DFT results

W (wolfram) (space group Im-3m), off-center H on the W site
functional: PBEsol + defect scattering theory
remark: spin-orbit coupling would change it
residual resistivity per atomic percent in the dilute limit: 8.71 μΩ cm per at.%

HCHO on Ru(0001)-(1×1)-H with H in fcc hollow sites, adsorbed as the whole molecule, 0.99 per square nanometre
functional: r2SCAN+rVV10
remark: at best metastable, as a reacted form is lower in r2SCAN+rVV10
Bader charge on the adsorbate (net, positive for electron loss): 0.00 e
work function shift upon adsorption: -0.47 eV

SiCl4 adsorbed on fluorinated bixbyite Y2O3(111) with 3.1 bridging F per nm², coverage 0.52 per nm², reacted: split into SiCl3 (on O and Y) and Cl (on Y), 1 Si-Cl bond opened
functional: HSE06-D3//r2SCAN+rVV10
remark: not checked against measurements; other products may be lower
reactive adsorption energy relative to the gas-phase molecule (negative = exothermic): -3.55 eV

a-In–Ga–Zn–O with cation ratio In:Ga:Zn = 1:4:1, Ga atom (neighbours O at 1.83, 1.88, 1.89 and 1.90 Å; nearest metal Zn at 2.94 Å; 2.71 Å from the defect) at interstitial H (charge 0; as H on metal; nearest metals Zn at 1.7 Å, Ga at 2.1 Å, Ga at 2.6 Å, Ga at 2.7 Å and Ga at 3.1 Å)
functional: LAK on r2SCAN geometries
remark: a learned potential made the glass; the isotropic part lacks core polarization; this form is never the stable one in HSE06
isotropic hyperfine coupling a_iso of gallium-69: -25.8 MHz
smallest-magnitude ⁶⁹Ga A-tensor principal value: -25.1 MHz
intermediate-magnitude principal value of the ⁶⁹Ga hyperfine tensor: -25.5 MHz
principal value of A(⁶⁹Ga) with the largest magnitude: -26.8 MHz

m-ZrO2(-111) hydroxylated with 4.5 bridging OH nm⁻², bis(ethylcyclopentadienyl)ruthenium adsorbed on a full inhibitor layer of butylphosphonic acid (bound by BuPO3H2 + OH* → PC4H10O3* + H2O; 4.5 per nm²), 1.33 nm² supercell
functional: ωB97M-V//r2SCAN+rVV10
remark: not checked against measurements; the reference layer relaxed to a lower form
adsorption energy of the intact molecule, negative when bound: -0.98 eV

amorphous InGaZnO4, In atom (bonded to 6 O; 3.80 Å from the defect) at an O vacancy holding two H (charge 0; as two H on metals; the missing O was bonded to 2 Ga and 1 Zn; nearest metals Ga at 1.7 Å, Ga at 1.9 Å, Zn at 2.0 Å, Zn at 3.8 Å and In at 3.9 Å)
functional: LAK on r2SCAN geometries
remark: such values missed their lab check, which had only other elements; a learned potential made the glass; the sign means little, as η is near 1
¹¹⁵In quadrupolar coupling constant C_Q: -241 MHz

single interstitial Mg atom in a-MgSiO3, charge 0 e, most stable site in each amorphous cell, cell-averaged
functional: PBEsol on r2SCAN geometries
remark: not checked against measurements; a learned potential made the glass
solution energy relative to bulk Mg: -0.29 eV
incorporation energy relative to an isolated Mg atom: -2.01 eV

F on O's site in a stack of monoclinic HfO2(010) between TiN(001) electrodes with 3.7 more O per nm², 10.0 Å from the electrode's outer plane at interface 1, in the monoclinic HfO2, at a site bonded to 3 Hf, 9.4×10¹³ per cm²
functional: r²SCAN
remark: one site in one model; includes a wider rearrangement of the stack; not checked against measurements
E_form (EF = electrode Fermi level, μ referenced to molecular F2 and O2): -0.15 eV